Calculated properties

compound & symmetry & system & theory & remark & result & measured \\
\hline
Sc₃TiRu₄ & Im-3m & - & DFT-r2SCAN & - & mean atomic volume 15.8 Å3/atom & - \\
LiC₅ & Cmmm & spin-orbit: if heavy & anisotropic Eliashberg theory in r2SCAN & - & r2SCAN superconducting critical temperature from the anisotropic Eliashberg equations with any spin–orbit coupling (SOC) correction applied 1.1 K & - \\
NdLuSc₂O₆ & Pmn2₁ & (001) facet & DFT-r2SCAN & - & surface energy σ 1.57 J/m² & - \\
L-antimony(III) oxide fluoride & - & - & DFT-HSE06 & - & calculated E_gap 4.43 eV & - \\
CuGaSi₂As₄ & Pc & (010) facet & DFT-r2SCAN & - & surface energy σ 0.67 J/m² & - \\
Ti₄SiN₃ & P6₃/mmc & - & DFT-r2SCAN & - & mean atomic volume 10.9 Å3/atom & - \\
dihydrogen monoxide (H₂O) & Cmc2₁ & - & HSE06 with spin-orbit coupling & - & CBM spin splitting (HSE06) 0.000 meV; energy gap E_g from the HSE06 hybrid functional with spin–orbit interaction 7.30 eV; spin splitting at the top of the valence band with the HSE06 hybrid functional 1 meV; linear-in-k spin-splitting parameter of the conduction band edge from HSE06 0.00 eV Å; E_g^dir − E_g (HSE06+SOC) 0.21 eV; ΔE_valley (VBM, HSE06) 1 meV & H2O (ice, P63/mmc): optical gap 7.4 eV (ultraviolet absorption edge) \\
Cs₂LiScF₆ & Fm-3m & - & DFT-r2SCAN & - & magnetic moment per atom 0.00 μ_B/atom & - \\
LiLaSnBi & P4/nmm & - & r2SCAN+rVV10, from the optical spectrum & - & ħω_p (Drude) 3.98 eV & - \\
CdZn₃B₆O₁₃ & R3m & - & DFT-r2SCAN & - & calculated smallest direct gap 3.79 eV & - \\
NaHf₃Pt₃CuSn₂Sb₂ & R3m & (0001) facet & DFT-r2SCAN & may be polar & surface energy σ 0.64 J/m² & - \\
Ti₆Ni₁₆Si₇ G-phase & - & - & DFT-r2SCAN & - & ΔH_f -0.72 eV per atom & - \\
elemental gallium (Ga) & P6₃/mmc & - & DFT-r2SCAN & - & calculated density 6.47 g cm⁻³; cohesive energy 2.69 eV per atom; D(E_F) 0.346 per eV per atom & Ga (Cmce): cohesive energy 276 kJ/mol (heat of atomization); Ga (alpha (A11), Cmce): density 5.91 g/cm³ \\
barium metavanadate (BaV₂O₆) & C2/m & - & r2SCAN+rVV10 & - & mean atomic volume 15.9 Å3/atom & - \\
La₂Pt₂O₇ & Fd-3m & - & DFT-HSE06 & - & calculated smallest direct gap 2.95 eV; calculated density 8.98 g cm⁻³; formation energy with respect to competing phases -39 meV atom⁻¹ & - \\
YIn₁₁N₁₂ & Cm & - & r2SCAN+rVV10 & - & modulus of elasticity in shear 51 GPa; modulus of elasticity in tension 137 GPa & - \\
ordered Mg₀.₅Zn₀.₅In₂GeN₄ & Pm & - & r2SCANh & - & static dielectric constant 10.6 & - \\
Mg3Hf5N8 & R-3m & - & DFT-r2SCAN & - & calculated density 9.96 g cm⁻³; formation energy with respect to competing phases 20 meV atom⁻¹; cohesive energy 6.44 eV per atom; D(E_F) 0.13 per eV per atom & - \\
W₁₂O₃₂N & Amm2 & - & DFT-r2SCAN & - & calculated density 7.44 g cm⁻³; formation energy with respect to competing phases 44 meV atom⁻¹; cohesive energy 6.46 eV per atom; D(E_F) 0.18 per eV per atom & - \\
LaGaGeO5 & Pbam & wavelength: 193, thickness: 1200, diameter: 40, bias: 3, gap: G0W0, bands: semilocal & a photodiode's simulation (drift-diffusion, with G0W0's gap and AMSET on r2SCAN's bands) & - & photodiode f_3dB 13.38 GHz; photodiode quantum efficiency (QE) at 193 nm 100 %; bandwidth-efficiency product (BEP) 13.38 GHz; J_sat 2842.2 A/cm² & - \\
Ca₂BeH₂F₄ & I-42m & - & TASK & - & calculated E_gap 6.13 eV & - \\
Fe2NiPd & P4/mmm & - & DFT-r2SCAN & - & ΔH_f -0.09 eV per atom & - \\
PtPo₇O₁₆ & C2 & - & DFT-PBEsol & - & ΔH_f -1.02 eV per atom & - \\
Cu3Ge & I4/mmm & - & r2SCAN, quasi-harmonic to first order & - & direction-averaged linear expansion coefficient α_L(300 K) computed with the r2SCAN functional 19.5 10⁻⁶/K; Grüneisen γ (300 K, r²SCAN) 2.50; r2SCAN thermal pressure coefficient at 300 K 8.04 MPa/K & - \\